Calculated properties

compound & symmetry & method & electron effective mass [m_e] \\
\hline
BaIn$_2$Te$_4$ & I$\bar{4}$ & r2SCAN+rVV10 & 0.29 \\
InGa$_2$AsP$_2$ & C2 & r2SCAN+rVV10 & 0.11 \\
YCd$_2$InS$_4$ & P$\bar{3}$m1 & r²SCAN & 0.22 \\
1T-HfS2 & P-3m1 & r²SCAN & 0.64 \\
Rb$_2$Pd$_3$Se$_4$ & Fmmm & r2SCAN+rVV10 & 0.76 \\
CsK$_2$Au$_3$Bi$_2$ & R$\bar{3}$m & r2SCAN+rVV10 & 0.21 \\
NaMgBi & P4/nmm & r2SCAN+rVV10 & 0.08 \\
Ba$_4$CdZnAs$_4$ & I222 & r2SCAN+rVV10 & 0.62 \\
BiI$_2$Cl & Imm2 & r²SCAN & 0.26 \\
Ag$_2$ZnTeI$_2$ & P6$_3$mc & r2SCAN+rVV10 & 0.16 \\
Ga$_4$AlN$_5$ & Imm2 & r²SCAN & 0.22 \\
SnGeI$_4$ & Pmm2 & r²SCAN & 0.22 \\
AcGaO$_3$ & Cmcm & r²SCAN & 0.47 \\
Mo$_2$Te$_3$Se & P3m1 & r2SCAN+rVV10 & 0.85 \\
Ga2SnO4 & Ama2 & GGA-PBEsol & 0.98 \\
Pd$_2$SBr$_2$ & I4$_1$/amd & r²SCAN & 1.13 \\
Ga$_4$P$_3$SCl & Pca2$_1$ & r2SCAN+D4 & 0.85 \\
BaPb$_3$S$_4$ & I4/mmm & r2SCAN+rVV10 & 0.21 \\
LiZn$_2$BO$_4$ & Pmn2$_1$ & r²SCAN & 0.42 \\
SrSi$_6$N$_8$ & Imm2 & r²SCAN & 1.41 \\
KLiAl2Sb2 & P-6m2 & r2SCAN+rVV10 & 0.35 \\
ScTeCl & Pmmn & r²SCAN & 1.30 \\
CaTeO$_3$ & Pnma & r²SCAN & 1.43 \\
Sr$_4$SnS$_5$ & I4/m & r2SCAN+rVV10 & 0.26 \\
RbZnScTe$_3$ & Cmcm & r2SCAN+rVV10 & 0.79 \\
PbInBr$_3$ & R$\bar{3}$ & r²SCAN & 1.21 \\
Rb2Cr3Se4 & Cm & r2SCAN+rVV10 & 1.00 \\
SrS$_3$ & P$\bar{4}$2$_1$m & r²SCAN & 0.72 \\
Li2PbGeS4 & I-42m & r²SCAN & 0.47 \\
TlAgS & Pnma & r2SCAN+rVV10 & 0.37 \\
CsHgScI$_6$ & F$\bar{4}$3m & r2SCAN+rVV10 & 0.17 \\
Zn2P2S6 & C2/m & r2SCAN+rVV10 & 0.35 \\